First-principles data

At the r2SCAN level, CaLaAl [P63/mmc] shows a bulk modulus of 40 GPa.
At the PBEsol level, TaNb2C3 [C2/m] shows a bulk modulus of 329 GPa.